Simulation summary

r2SCAN predicts that Sc2AsPO8 (I-4m2) (-1.5% biaxial strain in the (001) plane) has a strain along the (001) plane normal of 0.972 %.
PBE predicts that Fe₇Co₃Pd₃Ni (P4mm) (+1.2% isotropic strain within the (001) plane) has a strain along the (001) plane normal of -1.671 %.
PBEsol predicts that AuCu₃Sn₄ (C2/m) (-0.75% isotropic strain within the (001) plane) (remark: doubtful) has a strain along the (001) plane normal of 0.698 %.
PBE gives Ni₃Cu₃Sn₂ (Pmm2) (-1% isotropic strain within the (001) plane) (remark: doubtful) a strain along the (001) plane normal of 1.408 %.
r2SCAN predicts that rutile SnO₂ (-1.6% isotropic strain within the (001) plane) has a strain along the (001) plane normal of 1.186 %.
PBE predicts that ordered Hf₀.₄Zr₀.₆O₂ (I4/mmm) (+3% isotropic strain within the (001) plane) has a strain along the (001) plane normal of -0.946 %.
PBE gives CaAgCoAs₂ (I4̄m2) (-1% isotropic strain within the (001) plane) a strain along the (001) plane normal of 1.806 %.
PBE gives NaLaRu₂O₆ (I4̄2m) (+1.6% isotropic strain within the (001) plane) a strain along the (001) plane normal of -1.100 %.
PBEsol gives GaAlN2 (P4/mmm) (+0.8% biaxial strain in the (001) plane) a strain along the (001) plane normal of -0.686 %.
PBEsol gives CuS (P4₂/mmc) (+1% isotropic strain within the (001) plane) (remark: doubtful) a strain along the (001) plane normal of -0.772 %.
PBE predicts that tetragonal BaTiO₃ (-2.4% isotropic strain within the (001) plane) has a strain along the (001) plane normal of 6.167 %.
r2SCAN gives MoSi2-type Hf₂Cu (-0.8% isotropic strain within the (001) plane) a strain along the (001) plane normal of 0.883 %.